## a-In-Ga-O (cation ratio In:Ga = 2:1), O atom (bonded to 3 In and 1 Ga at 2.03 to 2.28 Å), quenched sample no. 3, free of defects
DFT-r2SCAN results
remark: such values missed their lab check; a learned potential made the glass
electric quadrupole coupling constant C_Q of the O-17 nucleus: -1.90 MHz
quadrupole asymmetry parameter η: 0.58

## a-In-Ga-O (cation ratio In:Ga = 1:2), O atom (bonded to 1 In and 2 Ga; 3.39 Å from the defect) at an O vacancy (charge +2; the missing O was bonded to 1 In and 3 Ga; nearest metals Ga at 1.8 Å, Ga at 2.3 Å, In at 2.8 Å, Ga at 3.2 Å and Ga at 3.5 Å)
LAK on r²SCAN geometries results
remark: such values missed their lab check; a learned potential made the glass
electric quadrupole coupling constant C_Q of the O-17 nucleus: 6.18 MHz

## a-In–Ga–Zn–O with cation ratio In:Ga:Zn = 1:3:6, O atom (bonded to 1 Ga and 3 Zn; 3.18 Å from the defect) at an O vacancy (charge +2; the missing O was bonded to 1 Ga and 3 Zn; nearest metals Zn at 2.3 Å, Zn at 2.5 Å, Zn at 2.6 Å, Ga at 2.8 Å and Zn at 3.2 Å)
DFT-r2SCAN results
remark: such values missed their lab check; a learned potential made the glass; includes a lasting rearrangement of the glass
electric quadrupole coupling constant C_Q of the O-17 nucleus: -3.40 MHz
quadrupole asymmetry parameter η: 0.42

## a-Ga-Zn-O (cation ratio Ga:Zn = 5:1), O atom (bonded to 3 Ga; 3.09 Å from the defect) at interstitial H (charge -1; as a hydroxyl; nearest metals Ga at 2.4 Å, Ga at 2.5 Å, Ga at 2.8 Å, Ga at 3.0 Å and Ga at 3.2 Å)
HSE06 on r²SCAN geometries results
remark: such values missed their lab check; a learned potential made the glass; metals trap two of the electrons; includes a lasting rearrangement of the glass
electric quadrupole coupling constant C_Q of the O-17 nucleus: 6.63 MHz